compound & symmetry & case & method & remark & result \\
\hline
trigonal GeSb4Te7 & - & +2.4% strain applied along the [1-100] axis & r2SCAN+rVV10 & without LO-TO splitting & highest Γ-point phonon frequency 171 cm^-1 \\
CsKAuP & #11 & - & DFT (PBEsol) & doubtful & low-frequency dielectric constant 13.9 \\
La3LuSe4F4 & #44 & - & rev-vdW-DF2 & doubtful: it includes the strain energy of another functional's geometry & enthalpy of mixing ΔH_mix from the Cmcm end members LuSeF and LaSeF 25.72 meV atom⁻¹ \\
SnGe6C & #6 & - & r2SCAN+SOC & - & N(E) within ~0.4 eV of E_F 0.125 states/eV per atom \\
FrK3F4 & #65 & - & HISS+SOC & - & Debye temperature Θ_D from the average sound velocity 228.7 K \\
SrGeNb2O8 & #12 & ε_biax = -3% in the (001) plane & rev-vdW-DF2 & - & calculated VBM–CBM gap 3.63 eV \\
ordered Al0.5In1.5SSe2 & #1 & - & DSH & - & calculated VBM–CBM gap 2.68 eV \\
ordered In0.25Ga0.25Al0.5Sb0.5As0.5 & #8 & +2.4% strain applied along the [010] axis & r2SCAN meta-GGA & - & lowest optical-branch frequency at the BZ center (negative for an imaginary mode) 43.59 cm^-1 \\
InAl3N3P & #6 & ε_biax = -1.5% in the (001) plane & LAK & - & calculated VBM–CBM gap 0.55 eV \\
Pt4Pd3Si & #139 & shear strain of +1.12% between the [110] and [001] directions & HSEsol & - & N(E) within ~0.2 eV of E_F 0.709 states/eV per atom; energy difference ΔE with respect to the unstrained lattice 0.452 meV atom⁻¹; τ 0.891 GPa \\
Sc2ZrPdCu2Al3 & #38 & - & AM05 & - & N(E) within ~0.2 eV of E_F 0.646 states/eV per atom \\
ordered Mg0.25Cd0.75S0.5Te0.5 & #38 & - & DFT (PBEsol) & doubtful & mean electronic dielectric constant ε_∞ 7.070; n_∞ (orientational average) 2.659 \\